First-principles data

HNiOCl (space group Cm, #8), uud state
functional: DFT-HSE06
computed band gap: 4.61 eV

Mn₄VFeSi₂N₂ (space group I422, #97)
functional: DFT-PBEsol
remark: doubtful
computed band gap: 0.00 eV